* BeSnN2 (I-42d, No. 122), Mössbauer signal from 119Sn nuclei: r2SCAN meta-GGA Sn Mössbauer shift δ (w.r.t. CaSnO3 or SnO2) 1.05 mm/s, Sn quadrupole splitting -0.17 mm/s, principal component of the electric field gradient at the tin site 2.07 ×10²¹ V/m², quadrupole asymmetry parameter for tin 0.00
* LaCuAu (P-6m2, No. 187): r2SCAN meta-GGA bandwidth of hyperbolic dispersion 0.00 eV, average interband ε₂ between 800 and 2500 nm 43